DFT results

DFT-PBE gives the Co-Re compound Co₃Re (Imm2) a mean density of states in a window of roughly ±0.4 eV centred on EF of 1.184 states/eV per atom, a spin polarisation near the Fermi level of -16.31 %, a largest atomic spin magnetic moment of 0.957 Bohr magnetons, a free-carrier plasma energy averaged over all directions of 4.804 eV and an orientationally averaged ρλ figure of merit of 7.192 10⁻¹⁶ Ω m².
DFT-r2SCAN gives Ag substituting for Au in beta-Ti3Au (Pm-3n) (12.5% Ag) a mean density of states in a window of roughly ±0.4 eV centred on EF of 1.020 states/eV per atom.
DFT (LDA) gives the point defect N_C in V₂CSi (R3̄m) (N doping level: 14.3%) a mean density of states in a window of roughly ±0.4 eV centred on EF of 0.865 states/eV per atom.
WC gives nonacobalt octasulfide (I4/mmm) a mean density of states in a window of roughly ±0.4 eV centred on EF of 0.459 states/eV per atom.
DFT-r2SCAN predicts that V substituting for Ti (site 2 of 3) in Ti3WAl8 (Amm2) (1 in 9) has a mean density of states in a window of roughly ±0.4 eV centred on EF of 0.481 states/eV per atom.
DFT-r2SCAN predicts that Al2InGaTe3Se (Immm) has a mean density of states in a window of roughly ±0.4 eV centred on EF of 0.363 states/eV per atom.
rVV10 gives the neutral point defect S_Mo in MoVSTe₃ (P3m1) (supercell of 24 atoms) a mean density of states in a window of roughly ±0.4 eV centred on EF of 0.582 states/eV per atom, a spin polarisation near the Fermi level of -6.98 %, a total spin moment ms of the cell of 4.466 Bohr magnetons and a largest atomic spin magnetic moment of 0.876 Bohr magnetons.
DFT-r2SCAN predicts that the Ti-Nb-Cu-Al compound TiNbCuAl₅ (P4/mmm) has a mean density of states in a window of roughly ±0.4 eV centred on EF of 0.655 states/eV per atom.
DFT-PBE gives Mg₃As₂P₄ (P4̄3m) a mean density of states in a window of roughly ±0.4 eV centred on EF of 0.291 states/eV per atom.
DFT-r2SCAN predicts that the point defect Fe_Ta in a sheet of tantalum tungsten selenide TaWSe₄ (sublattice concentration 1/6) (remark: doubtful) has a mean density of states in a window of roughly ±0.4 eV centred on EF of 0.271 states/eV per atom and a spin polarisation near the Fermi level of -21.69 %.
DFT-PBE predicts that BiInSb2Te6 (Imm2) has a mean density of states in a window of roughly ±0.4 eV centred on EF of 0.457 states/eV per atom.
DFT-PBEsol gives the neutral point defect V_Ge in strontium gallium aluminum germanide Sr₂GaAl₂Ge (Pmm2) (supercell of 24 atoms) a mean density of states in a window of roughly ±0.4 eV centred on EF of 0.516 states/eV per atom.